DFT results

We ran hybrid DFT (HSE06) on MnCrN2 in P63/mmc and found that its computed energy gap is 0.00 eV.
We ran r2SCAN shifted to the HSE06 gap on La₂AgS₄ in P2₁/c, #14 and found that its RI at 589 nm (vibration direction 46° from a) is 2.80, its refractive index for 589 nm light polarised parallel to the b-axis is 2.84 and its index of refraction at 589 nm for light polarized 33° from the c-axis is 2.86.